With r²SCAN, we obtain for the (110) surface of SbO(PO4) (space group C2/c) an ionization potential (IP) of 9.34 eV.
With r²SCAN, we obtain for CsHO (space group Cmc2₁) a STH binding energy of 1.12 eV and a separation between the STH level and the top of the valence band of 3.12 eV.
With r²SCAN, we obtain for Ba₃O₁₀Ta₃ (space group Cmmm) a surface energy of the most stable facet and termination of 0.23 J/m².
Calculations on Ac3SnC (space group Pm-3m) with r²SCAN+rVV10 yield an atomic volume of 32.0 Å³/atom.
Calculations on Ge on As's site in MgAlAsTe (space group Pca21) with the study of a defect (r²SCAN, against HSE06's band edges) yield a defect formation energy for a midgap Fermi level, minimized over the allowed atomic chemical potentials of 0.57 eV.
With r²SCAN+rVV10, we obtain for BaHg₆In₁₄Se₁₄ (space group P6̄) a net magnetic moment μ of 0.00 μB per atom.
With r²SCAN, we obtain for Ni6Au3Ga2 (space group P-1) a bulk modulus B of 165 GPa.
With HSE06, we obtain for O₄ReSr (space group Cmcm) a heat of formation of -2.10 eV per atom.
With r²SCAN, we obtain for Hf₂S₄Tl (space group P2₁/m) a heat of formation of -1.56 eV per atom.
With r²SCAN, we obtain for BaCaPd₄Si₄(001) (space group P4/nmm) (alternative slab cut) a surface energy γ of 0.97 J/m².
With r²SCAN+rVV10, we obtain for Lu₂S₉Zr₃ (space group R3̄m) a net magnetic moment μ of 0.00 μB per atom.
With r²SCAN+rVV10, we obtain for In₈NiSe₆(130) (space group Pnnm) (spin polarisation off) a surface energy γ of 0.53 J/m².
Calculations on Ni₄SiY(100) (space group Cmmm) (spin polarisation off) with r²SCAN yield a surface energy γ of 2.13 J/m².
Calculations on the (0001) surface of HfSi2N4 (space group R-3m) with r²SCAN yield an ionization potential (IP) of 6.49 eV.
With r²SCAN, we obtain for BaMgPd(001) (space group P4/nmm) a workfunction of 2.15 eV.
With rev-vdW-DF2, we obtain for 1T-NbTe₂ a ρ_calc of 7.27 g/cm^3, a signed distance to the hull of all other phases (positive above) of 41 meV per atom and a density of states at the Fermi level of 0.73 per eV per atom. When NbTe2 (C2/m) is measured, the density is 7.6 g/cm³.